GaPb2SbO6 in P4/mmm / PET-OMAD-S (machine-learned potential) / cell volume per atom: 12.5 A^3/atom